monoclinic RhAlBr6 (C2)
functional: HSE06+D3
⟨d⟩ from the Br site to its 2 NNs: 2.482 angstrom

monoclinic CdBr3 (C2)
functional: PBEsol
⟨d⟩ from the Br site to its 2 NNs: 2.585 angstrom